Calculated properties

At the r2SCAN meta-GGA level, polar orthorhombic (Pca21) ZrO2 with Lu on 6.25% of the cation sites and compensating vacancies on 1.56% of the O sites ((001) film at +2% biaxial strain, one quasi-random Zr30Lu2O63 cell, uniform polarization reversal through the tetragonal structure) (remark: not checked against measurements; the tetragonal structure is no minimum here, so the path may pass by others) shows a switching barrier of 24.1 meV per formula unit, an energy of the reversed state relative to the start, with the dopants left in place of 7.7 meV per formula unit and a spontaneous polarization (half the charge switched along c) of 39.2 μC/cm².